Relaxed structures from a DFT study of As on Ge's site at the 90° Shockley partial in Ge (Fd-3m)

They can include metastable forms and reference structures, such as a clean host or a free molecule. Learned potentials proposed many of the starting structures, and made any amorphous part.

The defect in the dipole's cell (AsGe575, net moment 1 μB), relaxed in r2SCAN:
576
Lattice="19.6666 -19.7399 -0.006 21.9507 19.7399 -0.0039 0 0 16.0607" pbc="T T T"
Ge 17.185 -13.562 0.042
Ge 24.106 -13.559 0.038
Ge 19.496 -12.739 0.034
Ge 26.372 -12.689 0.028
Ge 12.453 -10.288 0.03
Ge 14.792 -9.452 -0.005
Ge 10.131 -6.043 0.047
Ge 32.071 6.035 0.039
Ge 34.405 6.945 0.042
Ge 27.414 9.456 -0.002
Ge 29.754 10.286 0.028
Ge 15.835 12.703 0.024
Ge 22.712 12.744 0.034
Ge 18.103 13.57 0.033
Ge 25.024 13.565 0.045
Ge 21.938 -16.856 0.094
Ge 17.288 -16.023 0.081
Ge 7.8 -6.948 0.052
Ge 10.12 -3.519 0.07
Ge 33.167 -3.005 0.09
Ge 5.277 -2.87 0.111
Ge 36.932 2.874 0.09
Ge 9.04 3.029 0.115
Ge 32.081 3.507 0.053
Ge 4.54 3.728 0.097
Ge 18.003 16.023 0.083
Ge 24.921 16.026 0.087
Ge 20.273 16.865 0.09
Ge 39.617 -0.415 0.168
Ge 2.588 0.422 0.192
Ge 37.253 0.412 0.216
Ge 4.942 -0.41 0.263
Ge 32.687 -0.625 0.456
Ge 9.489 0.651 0.546
Ge 30.327 -0.654 1.511
Ge 11.863 0.668 1.492
Ge 16.443 -0.414 1.768
Ge 18.802 0.413 1.836
Ge 25.698 0.432 1.826
Ge 29.776 -10.223 1.938
Ge 32.085 -7.082 1.93
Ge 25.225 -6.991 1.946
Ge 20.659 -6.166 1.946
Ge 27.525 -6.187 1.924
Ge 20.765 -3.704 1.909
Ge 27.582 -3.749 1.892
Ge 13.727 -3.63 1.899
Ge 29.894 -3.037 1.874
Ge 16.13 -2.864 1.895
Ge 23.094 -2.862 1.904
Ge 23.357 -0.407 1.858
Ge 19.097 2.865 1.893
Ge 26.06 2.876 1.907
Ge 12.307 3.05 1.864
Ge 28.466 3.637 1.912
Ge 21.429 3.708 1.907
Ge 14.62 3.756 1.879
Ge 14.678 6.196 1.92
Ge 21.542 6.17 1.945
Ge 16.979 6.998 1.942
Ge 10.121 7.102 1.937
Ge 12.431 10.242 1.94
Ge 20.663 -13.563 2.047
Ge 15.995 -12.747 2.043
Ge 22.956 -12.733 2.039
Ge 15.97 -10.274 2.008
Ge 22.916 -10.278 1.995
Ge 18.299 -9.457 1.995
Ge 11.288 -9.425 2.039
Ge 25.207 -9.436 1.983
Ge 18.33 -6.991 1.954
Ge 11.303 -6.914 2.042
Ge 34.357 -6.24 2.029
Ge 13.661 -6.116 1.958
Ge 28.541 6.122 1.963
Ge 7.851 6.257 2.047
Ge 30.903 6.915 2.036
Ge 23.872 6.996 1.957
Ge 17 9.444 1.98
Ge 30.92 9.426 2.037
Ge 23.908 9.461 1.996
Ge 19.291 10.285 1.993
Ge 26.238 10.278 2.01
Ge 19.252 12.741 2.035
Ge 26.214 12.751 2.047
Ge 21.546 13.57 2.046
Ge 18.481 -16.85 2.096
Ge 20.772 -16.02 2.092
Ge 13.669 -13.59 2.059
Ge 6.588 -6.148 2.065
Ge 34.295 -3.808 2.086
Ge 6.509 -3.672 2.104
Ge 36.52 -2.885 2.094
Ge 8.827 -2.769 2.116
Ge 33.379 2.771 2.097
Ge 5.69 2.895 2.115
Ge 35.699 3.675 2.085
Ge 7.911 3.826 2.11
Ge 21.439 16.027 2.09
Ge 23.731 16.855 2.102
Ge 1.47 -0.42 2.189
Ge 40.736 0.426 2.17
Ge 36.147 -0.434 2.253
Ge 6.055 0.444 2.292
Ge 33.756 0.323 2.415
Ge 8.433 -0.326 2.482
Ge 12.927 -0.311 3.576
Ge 29.269 0.32 3.603
Ge 26.87 -0.417 3.774
Ge 15.325 0.426 3.752
Ge 28.629 -9.444 3.949
Ge 28.63 -7.025 3.934
Ge 30.945 -6.322 3.93
Ge 24.113 -6.148 3.949
Ge 30.95 -3.921 3.901
Ge 17.277 -3.7 3.911
Ge 24.214 -3.69 3.911
Ge 19.635 -2.875 3.913
Ge 26.532 -2.863 3.89
Ge 12.558 -2.761 3.898
Ge 19.911 -0.42 3.857
Ge 22.258 0.429 3.871
Ge 29.647 2.769 3.905
Ge 15.668 2.873 3.879
Ge 22.559 2.883 3.914
Ge 17.987 3.696 3.904
Ge 24.919 3.71 3.922
Ge 11.258 3.933 3.896
Ge 18.091 6.155 3.945
Ge 11.262 6.335 3.933
Ge 13.576 7.039 3.931
Ge 13.578 9.459 3.95
Ge 19.498 -12.737 4.048
Ge 26.373 -12.689 4.043
Ge 12.455 -10.283 4.046
Ge 19.463 -10.276 4.007
Ge 26.34 -10.256 3.995
Ge 14.794 -9.45 4.011
Ge 21.774 -9.448 3.997
Ge 14.823 -6.965 3.97
Ge 21.803 -6.988 3.958
Ge 17.176 -6.166 3.956
Ge 25.027 6.175 3.962
Ge 20.402 6.994 3.957
Ge 27.382 6.971 3.976
Ge 20.434 9.454 3.995
Ge 27.414 9.455 4.014
Ge 15.869 10.267 3.991
Ge 22.746 10.281 4.008
Ge 29.753 10.288 4.044
Ge 15.836 12.701 4.037
Ge 22.713 12.743 4.047
Ge 18.104 13.569 4.048
Ge 21.94 -16.856 4.107
Ge 17.291 -16.02 4.095
Ge 17.186 -13.559 4.057
Ge 24.107 -13.559 4.052
Ge 7.8 -6.947 4.067
Ge 10.131 -6.042 4.062
Ge 10.119 -3.519 4.085
Ge 33.17 -3.017 4.11
Ge 5.278 -2.871 4.124
Ge 36.934 2.877 4.105
Ge 9.039 3.029 4.13
Ge 32.09 3.525 4.069
Ge 4.542 3.728 4.112
Ge 32.077 6.047 4.055
Ge 34.409 6.952 4.057
Ge 25.025 13.563 4.06
Ge 18.005 16.022 4.097
Ge 24.923 16.025 4.101
Ge 20.275 16.864 4.105
Ge 39.627 -0.414 4.184
Ge 2.593 0.423 4.199
Ge 37.268 0.417 4.236
Ge 4.945 -0.41 4.273
Ge 32.72 -0.637 4.518
Ge 9.487 0.651 4.561
Ge 30.359 -0.65 5.537
Ge 11.861 0.669 5.508
Ge 16.442 -0.414 5.787
Ge 25.767 0.422 5.812
Ge 32.088 -7.087 5.949
Ge 27.53 -6.181 5.937
Ge 20.774 -3.7 5.922
Ge 27.591 -3.742 5.902
Ge 13.727 -3.629 5.915
Ge 29.905 -3.033 5.884
Ge 16.128 -2.863 5.911
Ge 23.107 -2.857 5.915
Ge 23.402 -0.405 5.86
Ge 18.8 0.415 5.857
Ge 19.097 2.867 5.91
Ge 26.077 2.871 5.918
Ge 12.306 3.05 5.879
Ge 28.481 3.634 5.924
Ge 21.43 3.709 5.926
Ge 14.618 3.759 5.894
Ge 14.676 6.199 5.936
Ge 15.973 -10.271 6.023
Ge 22.919 -10.275 6.009
Ge 29.776 -10.223 5.954
Ge 18.302 -9.453 6.01
Ge 25.21 -9.432 5.998
Ge 18.334 -6.988 5.969
Ge 25.23 -6.987 5.96
Ge 20.664 -6.162 5.961
Ge 34.361 -6.246 6.045
Ge 13.662 -6.115 5.973
Ge 28.547 6.119 5.978
Ge 21.542 6.171 5.962
Ge 16.978 6.998 5.956
Ge 23.873 6.996 5.975
Ge 10.121 7.102 5.953
Ge 17 9.442 5.994
Ge 23.907 9.461 6.013
Ge 12.433 10.239 5.958
Ge 19.291 10.284 6.007
Ge 26.239 10.275 6.028
Ge 19.255 12.739 6.048
Ge 18.487 -16.847 6.109
Ge 20.776 -16.017 6.106
Ge 13.674 -13.584 6.073
Ge 20.667 -13.56 6.062
Ge 15.999 -12.744 6.059
Ge 22.959 -12.73 6.053
Ge 11.289 -9.423 6.055
Ge 11.303 -6.913 6.058
Ge 6.588 -6.148 6.081
Ge 34.305 -3.816 6.101
Ge 6.508 -3.672 6.119
Ge 36.528 -2.886 6.11
Ge 8.826 -2.769 6.132
Ge 33.388 2.778 6.111
Ge 5.688 2.895 6.13
Ge 35.707 3.682 6.1
Ge 7.91 3.825 6.125
Ge 7.851 6.257 6.063
Ge 30.906 6.92 6.051
Ge 30.92 9.429 6.053
Ge 26.214 12.749 6.063
Ge 21.548 13.568 6.06
Ge 21.443 16.025 6.103
Ge 23.734 16.855 6.115
Ge 1.486 -0.419 6.198
Ge 40.762 0.431 6.174
Ge 36.174 -0.432 6.272
Ge 6.051 0.443 6.308
Ge 33.793 0.335 6.448
Ge 8.43 -0.325 6.497
Ge 12.924 -0.311 7.591
Ge 29.311 0.312 7.657
Ge 26.901 -0.416 7.794
Ge 15.32 0.427 7.766
Ge 28.633 -7.021 7.948
Ge 30.948 -6.315 7.946
Ge 30.959 -3.913 7.914
Ge 17.28 -3.698 7.924
Ge 24.223 -3.686 7.924
Ge 19.641 -2.873 7.925
Ge 26.542 -2.859 7.903
Ge 12.556 -2.762 7.913
Ge 19.932 -0.419 7.867
Ge 22.29 0.426 7.876
Ge 29.659 2.769 7.922
Ge 15.667 2.873 7.893
Ge 22.568 2.881 7.927
Ge 17.985 3.699 7.919
Ge 24.929 3.703 7.933
Ge 11.257 3.934 7.912
Ge 11.261 6.336 7.949
Ge 13.575 7.042 7.95
Ge 19.466 -10.272 8.022
Ge 26.341 -10.253 8.01
Ge 14.796 -9.447 8.026
Ge 21.777 -9.445 8.012
Ge 28.631 -9.44 7.964
Ge 14.825 -6.963 7.985
Ge 21.807 -6.984 7.973
Ge 17.178 -6.164 7.971
Ge 24.117 -6.145 7.963
Ge 18.09 6.157 7.96
Ge 25.031 6.169 7.976
Ge 20.401 6.995 7.973
Ge 27.388 6.962 7.994
Ge 27.416 9.449 8.031
Ge 13.577 9.462 7.971
Ge 20.433 9.456 8.011
Ge 15.871 10.263 8.007
Ge 22.745 10.283 8.024
Ge 21.939 -16.856 8.123
Ge 17.299 -16.015 8.109
Ge 17.192 -13.554 8.071
Ge 24.107 -13.558 8.068
Ge 19.503 -12.733 8.063
Ge 26.373 -12.688 8.059
Ge 12.457 -10.281 8.061
Ge 7.799 -6.948 8.083
Ge 10.13 -6.043 8.078
Ge 10.118 -3.519 8.101
Ge 33.185 -3.017 8.121
Ge 5.277 -2.87 8.14
Ge 36.946 2.883 8.116
Ge 9.039 3.03 8.145
Ge 32.098 3.532 8.082
Ge 4.541 3.729 8.127
Ge 32.082 6.052 8.069
Ge 34.414 6.956 8.073
Ge 29.754 10.287 8.06
Ge 15.84 12.695 8.05
Ge 22.712 12.744 8.064
Ge 18.108 13.565 8.062
Ge 25.024 13.565 8.075
Ge 18.013 16.016 8.109
Ge 24.922 16.027 8.117
Ge 20.282 16.862 8.118
Ge 39.665 -0.413 8.185
Ge 2.589 0.423 8.219
Ge 37.329 0.428 8.227
Ge 4.942 -0.409 8.291
Ge 32.761 -0.633 8.531
Ge 9.484 0.651 8.577
Ge 11.859 0.668 9.523
Ge 30.41 -0.648 9.606
Ge 16.443 -0.414 9.796
Ge 25.789 0.417 9.834
Ge 20.775 -3.699 9.935
Ge 27.597 -3.739 9.918
Ge 13.727 -3.629 9.929
Ge 29.911 -3.025 9.898
Ge 16.13 -2.863 9.924
Ge 23.109 -2.857 9.927
Ge 23.416 -0.407 9.879
Ge 18.803 0.414 9.862
Ge 19.097 2.866 9.922
Ge 26.082 2.867 9.935
Ge 12.306 3.049 9.894
Ge 28.49 3.617 9.947
Ge 21.431 3.709 9.935
Ge 14.618 3.757 9.909
Ge 15.976 -10.267 10.038
Ge 22.92 -10.274 10.025
Ge 29.776 -10.22 9.97
Ge 18.304 -9.451 10.025
Ge 25.211 -9.431 10.013
Ge 32.083 -7.072 9.972
Ge 18.336 -6.986 9.983
Ge 25.231 -6.986 9.975
Ge 20.666 -6.161 9.975
Ge 27.532 -6.179 9.952
Ge 13.662 -6.115 9.988
Ge 28.552 6.109 9.999
Ge 14.677 6.196 9.951
Ge 21.542 6.171 9.975
Ge 16.978 6.999 9.973
Ge 23.873 6.995 9.986
Ge 10.121 7.105 9.969
Ge 17 9.444 10.012
Ge 23.907 9.461 10.027
Ge 12.43 10.25 9.978
Ge 19.291 10.285 10.024
Ge 26.238 10.277 10.04
Ge 18.485 -16.848 10.127
Ge 20.775 -16.018 10.123
Ge 13.682 -13.577 10.088
Ge 20.666 -13.561 10.078
Ge 16.005 -12.738 10.074
Ge 22.959 -12.73 10.069
Ge 11.289 -9.424 10.07
Ge 11.303 -6.913 10.073
Ge 34.365 -6.252 10.058
Ge 6.587 -6.147 10.096
Ge 34.313 -3.827 10.109
Ge 6.507 -3.672 10.135
Ge 36.536 -2.891 10.119
Ge 8.825 -2.769 10.148
Ge 33.407 2.787 10.113
Ge 5.688 2.896 10.146
Ge 35.718 3.692 10.113
Ge 7.91 3.826 10.141
Ge 7.851 6.258 10.078
Ge 30.909 6.917 10.067
Ge 30.921 9.428 10.068
Ge 19.254 12.74 10.066
Ge 26.213 12.751 10.077
Ge 21.547 13.57 10.077
Ge 21.442 16.027 10.121
Ge 23.733 16.856 10.133
Ge 1.48 -0.418 10.221
Ge 36.251 -0.432 10.247
Ge 40.752 0.429 10.202
Ge 6.05 0.444 10.325
Ge 33.913 0.363 10.395
Ge 8.429 -0.326 10.514
Ge 12.926 -0.311 11.605
Ge 29.308 0.292 11.712
Ge 26.892 -0.431 11.835
Ge 15.324 0.426 11.779
Ge 30.959 -3.88 11.936
Ge 17.279 -3.699 11.938
Ge 24.212 -3.692 11.939
Ge 19.639 -2.874 11.938
Ge 26.53 -2.87 11.917
Ge 12.557 -2.762 11.928
Ge 19.92 -0.42 11.875
Ge 22.272 0.427 11.879
Ge 15.668 2.872 11.908
Ge 22.563 2.881 11.939
Ge 17.987 3.697 11.933
Ge 24.924 3.705 11.943
Ge 11.257 3.934 11.927
Ge 19.464 -10.275 12.038
Ge 26.342 -10.251 12.026
Ge 14.796 -9.449 12.041
Ge 21.775 -9.447 12.027
Ge 28.632 -9.435 11.98
Ge 14.824 -6.964 12
Ge 21.804 -6.987 11.988
Ge 28.632 -7.014 11.966
Ge 30.943 -6.293 11.973
Ge 17.177 -6.165 11.985
Ge 24.114 -6.149 11.978
Ge 29.666 2.759 11.959
Ge 18.091 6.156 11.975
Ge 25.029 6.171 11.989
Ge 11.262 6.336 11.964
Ge 13.576 7.039 11.963
Ge 20.402 6.994 11.987
Ge 27.384 6.968 12.004
Ge 13.578 9.458 11.982
Ge 20.434 9.455 12.027
Ge 27.415 9.453 12.043
Ge 15.87 10.267 12.025
Ge 22.745 10.282 12.039
Ge 21.939 -16.855 12.14
Ge 17.293 -16.019 12.127
Ge 17.189 -13.558 12.088
Ge 24.107 -13.557 12.084
Ge 19.5 -12.736 12.079
Ge 26.374 -12.686 12.074
Ge 12.457 -10.283 12.076
Ge 7.799 -6.948 12.098
Ge 10.131 -6.043 12.093
Ge 10.119 -3.519 12.116
Ge 33.199 -3.009 12.122
Ge 36.938 2.878 12.135
Ge 32.106 3.519 12.095
Ge 4.541 3.729 12.143
Ge 32.083 6.042 12.081
Ge 34.414 6.952 12.087
Ge 29.754 10.287 12.075
Ge 15.837 12.702 12.072
Ge 22.712 12.744 12.079
Ge 18.106 13.568 12.08
Ge 25.024 13.565 12.09
Ge 18.009 16.02 12.129
Ge 24.921 16.027 12.133
Ge 20.278 16.865 12.136
Ge 5.276 -2.87 12.156
Ge 39.642 -0.412 12.217
Ge 2.588 0.423 12.238
Ge 9.039 3.029 12.16
Ge 4.941 -0.409 12.309
Ge 37.292 0.419 12.266
Ge 32.818 -0.609 12.39
Ge 9.486 0.651 12.592
Ge 11.861 0.668 13.538
As 30.377 -0.606 13.74
Ge 16.444 -0.415 13.812
Ge 25.729 0.423 13.835
Ge 27.569 -3.736 13.94
Ge 13.728 -3.63 13.944
Ge 29.881 -3.014 13.924
Ge 16.13 -2.864 13.939
Ge 23.1 -2.861 13.944
Ge 23.376 -0.408 13.884
Ge 18.803 0.413 13.877
Ge 19.097 2.865 13.937
Ge 26.068 2.87 13.947
Ge 12.307 3.049 13.909
Ge 14.619 3.756 13.924
Ge 22.918 -10.275 14.04
Ge 29.776 -10.223 13.984
Ge 18.3 -9.455 14.04
Ge 25.209 -9.431 14.029
Ge 32.086 -7.085 13.979
Ge 18.332 -6.99 13.998
Ge 25.227 -6.985 13.992
Ge 20.661 -6.165 13.99
Ge 27.529 -6.179 13.972
Ge 13.662 -6.116 14.003
Ge 20.769 -3.703 13.951
Ge 28.472 3.638 13.953
Ge 21.43 3.708 13.95
Ge 28.545 6.123 14.008
Ge 14.678 6.196 13.965
Ge 21.542 6.17 13.99
Ge 16.979 6.998 13.988
Ge 23.872 6.996 14.001
Ge 10.121 7.103 13.983
Ge 17 9.443 14.027
Ge 23.907 9.461 14.041
Ge 12.432 10.24 13.987
Ge 19.291 10.285 14.039
Ge 18.483 -16.849 14.143
Ge 20.773 -16.018 14.139
Ge 13.672 -13.589 14.104
Ge 20.665 -13.562 14.093
Ge 15.997 -12.746 14.089
Ge 22.958 -12.731 14.085
Ge 15.971 -10.273 14.053
Ge 11.289 -9.425 14.085
Ge 11.303 -6.914 14.088
Ge 34.356 -6.239 14.077
Ge 6.588 -6.147 14.111
Ge 34.3 -3.807 14.134
Ge 36.525 -2.884 14.137
Ge 33.385 2.773 14.139
Ge 35.703 3.676 14.131
Ge 7.85 6.257 14.093
Ge 30.907 6.913 14.079
Ge 30.921 9.425 14.082
Ge 26.238 10.278 14.055
Ge 19.253 12.741 14.082
Ge 26.213 12.751 14.092
Ge 21.547 13.57 14.092
Ge 21.44 16.026 14.137
Ge 23.731 16.856 14.149
Ge 6.508 -3.672 14.15
Ge 8.826 -2.769 14.163
Ge 1.476 -0.419 14.239
Ge 40.746 0.428 14.223
Ge 5.689 2.896 14.162
Ge 7.91 3.826 14.156
Ge 36.149 -0.434 14.277
Ge 6.051 0.443 14.34
Ge 33.756 0.323 14.428
Ge 8.431 -0.325 14.529
Ge 12.928 -0.311 15.62
Ge 29.107 0.319 15.728
Ge 15.325 0.425 15.794
Ge 30.947 -3.91 15.949
Ge 26.508 -2.876 15.947
Ge 12.558 -2.762 15.943
Ge 19.917 -0.421 15.894
Ge 26.758 -0.427 15.858
Ge 22.266 0.427 15.901
Ge 15.668 2.872 15.923
Ge 17.987 3.696 15.949
Ge 11.258 3.934 15.942
Ge 26.339 -10.255 16.04
Ge 21.771 -9.451 16.043
Ge 28.629 -9.444 15.994
Ge 14.822 -6.967 16.015
Ge 21.797 -6.992 16.004
Ge 28.628 -7.025 15.981
Ge 30.94 -6.315 15.971
Ge 17.175 -6.167 16.001
Ge 24.106 -6.155 15.996
Ge 17.277 -3.7 15.954
Ge 24.197 -3.699 15.96
Ge 19.637 -2.876 15.955
Ge 29.622 2.761 15.953
Ge 22.56 2.881 15.956
Ge 24.92 3.707 15.96
Ge 18.091 6.155 15.99
Ge 25.028 6.173 16.004
Ge 11.262 6.335 15.978
Ge 13.577 7.038 15.978
Ge 20.402 6.994 16.002
Ge 27.382 6.972 16.019
Ge 13.579 9.458 15.996
Ge 20.434 9.455 16.042
Ge 15.869 10.268 16.038
Ge 19.461 -10.278 16.053
Ge 22.745 10.282 16.054
